Simulation summary

Within r²SCAN, perovskite GaLuO3 (No. 62) is found to have a formation energy of -2.97 eV per atom.
Within r²SCAN+rVV10, Nb2CaO4 (No. 57) is found to have a formation energy of -2.96 eV per atom.
CdTa2C (No. 194) was studied in r²SCAN, where its formation energy equals -0.39 eV per atom.
Within r²SCAN, calcium peroxide (No. 15) is found to have a formation energy of -2.16 eV per atom. Measurements on CaO2 (I4/mmm) find a formation enthalpy of -157.5 kcal/mol.
Hf4CN3 (P3m1) was studied in PBEsol, where its formation energy equals -1.66 eV per atom.
Within r²SCANh, W2Pb3O9 (No. 5) is found to have a formation energy of -1.90 eV per atom.
Within r²SCAN+rVV10, AlYSe2S (No. 62) is found to have a formation energy of -1.65 eV per atom.
Within r²SCAN, Ni6FeMn (No. 123) is found to have a formation energy of -0.12 eV per atom.
MgHg3As16 (P21) was studied in r²SCAN, where its formation energy equals -0.05 eV per atom.
Within r²SCAN+U, CaNi4O8 (P21/m) is found to have a formation energy of -1.24 eV per atom.
Within r²SCAN+rVV10, Cd2YNaTe2Se2 (No. 164) is found to have a formation energy of -1.18 eV per atom.
ordered W0.875Mo0.125Te2 (No. 6) was studied in HSE06, where its formation energy equals -0.18 eV per atom.
Within r²SCAN, SnZnO2F2 (No. 51) is found to have a formation energy of -2.21 eV per atom.
Within r²SCAN+rVV10, BaKP (No. 62) is found to have a formation energy of -0.87 eV per atom.
Within r²SCAN, PdZn2O3 (No. 131) is found to have a formation energy of -1.24 eV per atom.
Mo2CuNaN4 (No. 166) was studied in r²SCAN+rVV10, where its formation energy equals -0.39 eV per atom.
Sc4SbTe3 (No. 139) was studied in r²SCAN+rVV10, where its formation energy equals -1.27 eV per atom.
Within r²SCAN+U, CuCsO (No. 142) is found to have a formation energy of -1.12 eV per atom.
Within HSE06+D3, Ga2ZnGeAs4 (No. 121) is found to have a formation energy of -0.30 eV per atom.
Within r²SCAN, SnHfZn2N4 (No. 7) is found to have a formation energy of -0.59 eV per atom.
Within r²SCAN+rVV10, ordered Cs0.5Li0.5BeI1.5Cl1.5 (No. 1) is found to have a formation energy of -1.48 eV per atom.
Zn4SiO6 (I-42d) was studied in HSE06, where its formation energy equals -1.90 eV per atom.
BPON2 (Cc) was studied in r²SCAN, where its formation energy equals -1.32 eV per atom.
cerium monocarbide (No. 186) (spin-restricted) was studied in r²SCAN, where its formation energy equals -0.10 eV per atom.
Al3LiSiAs2 (No. 156) was studied in r²SCAN, where its formation energy equals -0.44 eV per atom.
Within r²SCAN, AuSi2Sb3 (No. 9) is found to have a formation energy of 0.13 eV per atom.
CsInTeO3BrCl (No. 2) was studied in HSE06, where its formation energy equals -1.40 eV per atom.
IrAuAg2S4 (No. 55) was studied in r²SCAN, where its formation energy equals -0.27 eV per atom.
Within r²SCAN, Be5O5H (No. 8) is found to have a formation energy of -2.56 eV per atom.
Within r²SCAN+D4, V2Al4O11 (No. 150) is found to have a formation energy of -2.93 eV per atom.
Within HSE06, Gd8W9Mo3O48 (R3) is found to have a formation energy of -2.64 eV per atom.
Within HSE06, LaSiTe3 (No. 148) is found to have a formation energy of -0.95 eV per atom.